- Pb<sub>3</sub>Si<sub>5</sub> (Pmm2): optB88-vdW bulk modulus 46 GPa
- CaAu4ZnIn (I-4m2): DFT (r2SCAN) cell volume per atom 19 Å3/atom